Computed values

When the Fe_Ga defect in GaN (net magnetization 5 μB (q = 0), 4 μB (q = -1)) is calculated with r²SCAN (remark: one charge would lose its carrier to a band; this level is far from its measurements; such values missed their lab check), the FWHM at 0 K of the luminescence from hole capture by a centre of charge -1 is 0.43 eV. We ran r²SCAN on the Hg_Hf defect in monoclinic HfO2 (net spin moment: 1 μB for charge -3, 0 μB for charge -4, metastable defect configuration for charge -3) (remark: one charge is never the lowest (negative U); it has rearranged away from the named sites; the host also self-traps holes; such values missed their lab check) and found that its FWHM at 0 K of the luminescence from hole capture by a centre of charge -4 is 0.44 eV. We ran HISS on a vacancy of Si next to a vacancy of Si in 4H-SiC in P63mc (on the hexagonal site of Si and the quasi-cubic site of Si, net spin 6 μB at charge -2 and 5 μB at charge -3, in a metastable form at charge -2 and -3) (remark: the same atoms are lower as another defect; the pair isn't bound at some charges; such values missed their lab check) and found that its FWHM at 0 K of the luminescence from hole capture by a centre of charge -3 is 0.41 eV. We ran DD-r²SCAN on vanadium at a substitutional site in Si (net magnetization 1 μB (q = 0), 2 μB (q = -1)) (remark: the spin is unsure; such values missed their lab check) and found that its 0 K emission peak width (FWHM) for capture of a CBM electron by the 0 charge state is 0.07 eV and its FWHM at 0 K of the luminescence from hole capture by a centre of charge -1 is 0.07 eV. We ran HISS on the Ag_Si defect in β-Si3N4 (net magnetization 1 μB (q = -2), 0 μB (q = -3)) (remark: such values missed their lab check) and found that its 0 K emission peak width (FWHM) for capture of a CBM electron by the -2 charge state is 0.53 eV and its FWHM at 0 K of the luminescence from hole capture by a centre of charge -3 is 0.53 eV.